Relaxed structures from a DFT study of an extra O atom in amorphous Ti60Ni40

They can include metastable forms, forms that only their symmetry keeps from distorting, and reference structures, such as a clean host or a free molecule. Many lattices were held, and may come from another functional. Learned potentials proposed many of the starting structures, and made any amorphous part.

A cell of the glass after its guest was taken out (40 Ni and 60 Ti atoms), relaxed in r2SCAN:
100
Lattice="11.3532 0.3264 0.0299 0.3239 11.2988 -0.0585 0.0262 -0.0617 11.1392" pbc="T T T"
Ni 0.966 1.762 0.117
Ni 6.985 11.242 0.108
Ti 5.504 4.039 0.245
Ti 2.524 3.733 0.473
Ni 3.89 5.962 0.665
Ti 4.355 1.609 0.835
Ni 8.716 6.749 0.757
Ti 1.942 7.984 0.813
Ti 11.585 10.916 0.801
Ni 4.507 8.297 1.054
Ti 10.168 2.459 1.272
Ti 7.388 9.073 1.385
Ti 4.996 10.471 1.44
Ti 7.191 2.17 1.503
Ni 0.286 5.984 1.505
Ni 9.171 10.859 1.452
Ni 7.262 4.857 1.778
Ti 10.286 8.432 1.782
Ti 1.831 1.272 2.226
Ni 0.737 3.495 2.161
Ti 9.781 5.08 2.371
Ti 5.416 6.311 2.499
Ti 2.441 5.626 2.59
Ti 4.577 3.57 2.731
Ti 2.572 9.86 2.678
Ni 1.024 7.661 3.073
Ti 8.042 7.074 3.161
Ti 6.926 11.135 3.342
Ti 9.029 0.98 3.414
Ni 8.524 3.315 3.354
Ni 3.504 7.688 3.456
Ti 5.809 8.831 3.525
Ni 6.409 2.132 3.797
Ni 8.713 9.332 3.75
Ti 11.164 10.261 3.842
Ti 4.039 0.993 3.865
Ni 0.384 5.135 3.922
Ti 10.796 3.105 4.346
Ti 2.241 3.244 4.414
Ti 6.782 4.775 4.488
Ni 4.117 5.209 4.6
Ti 1.477 0.564 4.708
Ti 10.49 7.362 4.734
Ni 1.718 9.05 4.897
Ni 9.247 5.133 5.071
Ti 3.906 9.992 5.19
Ni 4.848 3.013 5.344
Ti 2.078 6.614 5.33
Ni 8.368 11.39 5.428
Ni 10.427 0.911 5.471
Ti 5.06 7.254 5.468
Ni 6.827 9.563 5.635
Ti 7.933 2.422 5.723
Ni 5.695 0.628 5.926
Ti 7.793 7.315 5.872
Ti 9.54 9.568 6.163
Ti 0.204 4.718 6.403
Ni 5.778 4.978 6.676
Ni 0.396 8.045 6.669
Ti 3.489 1.087 6.768
Ti 0.862 2.012 6.912
Ni 9.971 3.197 6.881
Ti 3.098 4.094 6.941
Ti 1.249 10.409 6.995
Ni 2.79 8.451 7.124
Ti 8.196 4.809 7.392
Ni 3.944 6.4 7.351
Ti 5.235 9.456 7.447
Ti 9.641 0.747 7.651
Ti 5.807 2.638 7.653
Ti 9.938 7.277 7.744
Ni 7.852 8.731 8.008
Ti 7.458 11.133 8.053
Ti 1.568 6.43 8.182
Ti 6.164 6.942 8.267
Ni 8.175 2.548 8.484
Ni 10.192 9.837 8.504
Ni 3.184 10.375 8.511
Ni 10.337 4.971 8.76
Ti 1.338 3.922 8.989
Ni 6.479 4.491 9.19
Ti 2.243 1.42 9.263
Ti 10.652 2.569 9.449
Ni 4.155 2.829 9.426
Ti 3.972 5.194 9.448
Ni 8.304 6.42 9.401
Ni 0.172 -0.049 9.469
Ti 4.838 0.375 9.482
Ti 0.874 8.788 9.516
Ti 3.724 7.967 9.628
Ni 6.559 2.083 10.142
Ti 6.078 9.241 10.056
Ti 8.861 8.916 10.287
Ti 10.732 6.681 10.42
Ti 8.81 0.747 10.475
Ni 1.791 5.921 10.601
Ti 8.505 4.188 10.664
Ti 2.839 10.493 10.939
Ni 11.221 4.382 11.134
Ti 6.436 6.687 11.064

A cell of the glass after its guest was taken out (40 Ni and 60 Ti atoms), relaxed in r2SCAN:
100
Lattice="11.3532 0.3264 0.0299 0.3239 11.2988 -0.0585 0.0262 -0.0617 11.1392" pbc="T T T"
Ni 0.989 1.759 0.113
Ni 6.977 11.25 0.124
Ti 5.516 4.054 0.243
Ti 2.538 3.733 0.467
Ni 3.889 5.968 0.662
Ti 4.384 1.614 0.815
Ni 8.725 6.746 0.763
Ti 1.94 7.978 0.808
Ti 11.583 10.906 0.794
Ni 4.504 8.306 1.058
Ti 10.199 2.424 1.277
Ti 7.378 9.075 1.397
Ti 7.21 2.181 1.493
Ni 0.281 5.981 1.503
Ti 4.978 10.478 1.476
Ni 9.171 10.86 1.459
Ni 7.252 4.873 1.78
Ti 10.288 8.431 1.771
Ti 1.888 1.272 2.207
Ni 0.762 3.479 2.173
Ti 9.79 5.045 2.343
Ti 5.403 6.324 2.497
Ti 2.435 5.628 2.591
Ti 4.568 3.574 2.721
Ti 2.547 9.851 2.676
Ti 8.048 7.057 3.15
Ni 1.017 7.657 3.072
Ti 6.929 11.141 3.345
Ti 9.019 0.985 3.418
Ni 8.514 3.32 3.353
Ni 3.498 7.695 3.46
Ti 5.81 8.834 3.543
Ni 6.396 2.139 3.771
Ni 8.708 9.316 3.76
Ti 11.139 10.261 3.836
Ti 4.042 1.006 3.882
Ni 0.374 5.139 3.915
Ti 10.782 3.109 4.348
Ti 2.236 3.25 4.423
Ti 6.774 4.78 4.483
Ni 4.11 5.211 4.592
Ti 1.461 0.567 4.694
Ti 10.493 7.368 4.742
Ni 1.69 9.052 4.9
Ni 9.245 5.141 5.06
Ti 3.881 9.993 5.197
Ni 4.854 3.023 5.34
Ti 2.076 6.618 5.334
Ni 8.368 11.389 5.436
Ni 10.421 0.911 5.47
Ti 5.055 7.252 5.472
Ni 6.828 9.572 5.641
Ti 7.921 2.422 5.715
Ni 5.692 0.636 5.93
Ti 7.791 7.324 5.867
Ti 9.542 9.568 6.175
Ti 0.204 4.716 6.398
Ni 5.777 4.987 6.678
Ni 0.391 8.047 6.686
Ti 3.477 1.105 6.764
Ti 0.857 2.012 6.909
Ni 9.964 3.192 6.873
Ti 3.104 4.119 6.935
Ti 1.243 10.417 7
Ni 2.778 8.457 7.124
Ti 8.198 4.812 7.378
Ni 3.953 6.423 7.369
Ti 5.235 9.437 7.447
Ti 5.811 2.643 7.649
Ti 9.64 0.75 7.652
Ti 9.934 7.27 7.749
Ni 7.852 8.732 8.014
Ti 7.456 11.135 8.045
Ti 1.568 6.421 8.182
Ti 6.179 6.945 8.276
Ni 8.184 2.557 8.486
Ni 10.186 9.845 8.519
Ni 3.192 10.371 8.51
Ni 10.342 4.948 8.755
Ti 1.349 3.911 8.986
Ni 6.489 4.493 9.19
Ti 2.25 1.414 9.256
Ti 10.662 2.556 9.45
Ni 4.162 2.829 9.423
Ti 3.979 5.193 9.443
Ni 8.318 6.393 9.406
Ni 0.501 11.241 9.423
Ti 4.838 0.379 9.458
Ti 0.87 8.777 9.514
Ti 3.723 7.964 9.626
Ni 6.561 2.085 10.139
Ti 6.06 9.262 10.077
Ti 8.844 8.904 10.287
Ti 10.732 6.663 10.417
Ti 8.804 0.739 10.477
Ni 1.79 5.914 10.598
Ti 8.518 4.174 10.668
Ti 2.846 10.491 10.94
Ni 11.239 4.363 11.137
Ti 6.449 6.697 11.064
